| formula | symmetry | method | remark | E_f [eV atom⁻¹] |
|---|---|---|---|---|
| monoclinic Ta4HfC3N | Cm | PBEsol | - | -0.85 |
| monoclinic CuSc5Se5S3 | Cm | BLYP | doubtful: it includes the strain energy of another functional's geometry | -1.64 |